r2SCAN+rVV10 predicts that a Zr atom (in Cl3Zr; bonded to 3 Cl, and to 3 N of the surface) of the adsorbed product of the step N-H* + ZrCl4 → N-ZrCl3* + HCl on NH/TiN(111) (1 ML, bulk-continuation N sites) (surface coverage 1.08 nm⁻²) (remark: an idealized termination; the product may have lower forms) has a smallest bond length d(Zr–Cl) of 2.43 angstrom, a longest Zr–Cl bond length of 2.50 angstrom, a length of the shortest bond from zirconium to surface nitrogen of 2.11 angstrom, a longest Zr–N(surf) bond length of 2.33 angstrom and a height z (z = 0 at the top heavy atom of the adsorbate-free surface) of 1.6 angstrom.